First-principles data

We ran rev-vdW-DF2//r²SCAN+rVV10 on the reaction Zr* + 2 BF3(g) → [2 B in Zr's place, with 2 F adsorbed]* + ZrF4(g) at a top Zr atom (originally bonded to 6 O) on clean (-111) facet of m-ZrO2 (1.33 nm² slab cell) (remark: not checked against measurements) and found that its reaction energy for the conversion step is -2.03 eV. We ran HSE on interstitial O in β-Ga2O3 in C2/m (charge +1, spin 1/2, about C1 symmetry, nucleus: Ga with 4 O at 1.79 to 2.05 Å, 2.39 Å from the atom with the most spin) and found that its e²qQ/h for ⁶⁹Ga is 77.3 MHz, its quadrupolar asymmetry parameter η_Q is 0.18, its spin density integrated over the atom's Voronoi cell is -0.002 electrons, its integrated s spin density inside the atomic PAW sphere is -0.001 electrons and its atomic p spin population ρ_p (PAW sphere) is -0.002 electrons. When tetrakis(dimethylamido)hafnium adsorbed on amorphous InGaZnO4 with 6.9 OH/nm² (in-plane cell area 1.16 nm²) is calculated with rev-vdW-DF2//r²SCAN+rVV10 (remark: not checked against measurements; a lower, reacted state exists; one patch of a glass that a learned potential made; the slab has a lower form), the adsorption energy for molecular (undissociated) adsorption, negative if favourable is -2.37 eV. When a periodic anatase TiO2/HfO2 (001) heterostructure (alternating 2 and 2 cation layers, stress-free, space group P21/m) is calculated with HSE06 on r²SCAN+rVV10 geometries (remark: not checked against measurements), the theoretical band-gap energy is 4.1 eV. We ran r²SCAN on HSE06 geometries on the complex formed by Al on a lattice site and C in an interstitial position in silicon (charge 0, spin 1/2, about C2v symmetry, nucleus: Si with 3 Si at 2.33 to 2.34 Å and 1 Al at 2.35 Å, 3.51 Å from the atom with the most spin, mean of 2 alike) and found that its spin density integrated over the atom's Voronoi cell is 0.037 electrons. When Au on Hf's site in monoclinic HfO2 in P21/c (charge +2, spin 1/2, about C1 symmetry, nucleus: Hf with 7 O at 2.02 to 2.24 Å, 2.15 Å from the atom with the most spin) is calculated with PBEsol on HSE06 geometries, the spin density integrated over the atom's Voronoi cell is -0.008 electrons. We ran HSE06 ΔSCF on r²SCAN+rVV10 geometries on a surface N atom (bonded to 3 Al, and to Hf of the adsorbate; 1.8 Å below the adsorbate-free surface's top heavy atom) beside the adsorbed product of the step N-H* + N-Hf(NH2)3* → (N)2Hf(NH2)2* + NH3 (earlier: HfCl4 binds at N-H and loses Cl as HCl, then NH3 replaces the grafted group's Cl with NH2, releasing HCl (three times)) on (10-10) surface of AlN with one NH2 group bound to each outermost aluminum atom and one hydrogen atom to each outermost nitrogen atom (adsorbed at an areal density of 1.08/nm²) (remark: its lab check passed, but had no case like this; the product may have lower forms) and found that its N 1s binding energy (referenced to the vacuum level of the adsorbate-free surface, calibrated to one measured line) is 400.66 eV and its N 1s CLS relative to the substrate component is -0.28 eV. We ran r²SCAN on W at the Ti position in pentatitanium trisilicide in P63/mcm, #193 (most stable of the symmetry-inequivalent sites) and found that its magnetic moment on the W atom is 0.0 Bohr magnetons, its Ω_rel is -1.6 Å^3, its minimum W-Ti distance is 2.55 Å and its minimum W-Si distance is 2.61 Å. When the gas-phase reaction Sb(NMe2)3 + HF → SbF(NMe2)2 + HNMe2 is calculated with ωB97M-V//PBE0-D3(BJ) (remark: not checked against measurements), the ΔH_rxn at 298 K is -69.9 kJ mol⁻¹, the reaction free energy at 298 K and 1 bar is -83 kJ mol⁻¹, the reaction free energy at 500 K and 1 bar is -92 kJ mol⁻¹ and the reaction free energy at 700 K and 1 bar is -100 kJ mol⁻¹. When an O atom (in C8H8O2Ru; bonded to C, and to 2 Mo of the surface) of reacted tricarbonyl(1,3-cyclohexadiene)ruthenium (split into C8H8O2Ru (on Mo and O) and CO (on Mo)) on Mo(110) with one threefold-site O atom per two top-layer Mo atoms (2×1 periodicity) (adsorbed at an areal density of 0.89/nm²) is calculated with r²SCAN ΔSCF on r²SCAN+rVV10 geometries (remark: its lab check passed, but had no case like this; other products may be lower), the O 1s binding energy (referenced to the Fermi level, calibrated to one measured line) is 531.71 eV. We ran r²SCAN on r²SCAN+rVV10 geometries on a surface Al atom (bonded to 6 Ru and 4 Al, and to Ga of the adsorbate; 0.1 Å below the adsorbate-free surface's top heavy atom) beside intact adsorbed GaEt3 on bare RuAl(110) (coverage 1.00 per nm²) (remark: partly dissociated, with a bond stretched by over 18%; at best metastable, as a reacted form is lower) and found that its atoms-in-molecules (AIM) charge on Al in the ground state is 1.81 e and its q_Bader(Al) with the core hole (hole charge included) is 0.29 e. When the gas-phase reaction e + MoO2(OH)2 → MoO(OH)2 + O⁺ + 2e is calculated with PBE0-D3(BJ)//ωB97X-D3(BJ) (remark: not checked against measurements; a ground state's spin is unsure), the thermochemical reaction threshold ΔE(0 K) is 20.19 eV. We ran rev-vdW-DF2 on the band of the O-H stretch of weakly hydrogen-bonded OH bonded to Si (2 modes per cell) at the reacting site after the step O-H* + SiPh(OMe)3 → O-SiPh(OMe)2* + MeOH on α-cristobalite SiO2(101) with 4.9 single silanols per nm² (1.6 nm² cell) (remark: not checked against measurements; the product may have lower forms) and found that its I_IR per cell (E ⊥ surface) is 8.5 km/mol. When Er-doped wurtzite GaN with Er on 33.3% of cation sites (cell and ions relaxed to zero stress, single Ga32Er16N48 SQS cell) is calculated with GGA-PBEsol (remark: not checked against measurements), the c-axis longitudinal speed of sound under open-circuit conditions is 5.61 km/s. When the gas-phase reaction SiI3OCH(CH2N(CH3)2)(CH3) → SiI3OC(CH2)(CH3) + HN(CH3)2 is calculated with PBE0-D3(BJ) (remark: not checked against measurements), the Δ_rH(298 K) is 83.1 kJ mol⁻¹ and the ΔS at 298 K and 1 bar is 198 J/(mol K). We ran rev-vdW-DF2 on the reaction Ru(acac)3* + O* → Ru(acac)2* + CH3C(O)2CHC(CH3)O* on Ru(0001) (acac: acetylacetonate) (remark: this method puts whole depositions too far uphill; an adsorbed state has a lower form, perhaps behind a barrier) and found that its reaction energy with each species adsorbed separately is -0.74 eV.